Calculated properties

Q: What does DFT-LDA give for Ni9CuAg2 (space group C2/m) (remark: doubtful: it includes the strain energy of another functional's geometry)?
A: The mixing energy relative to Ni₃Cu and Ni₃Ag in the R-3m structure is 6.149 meV/atom.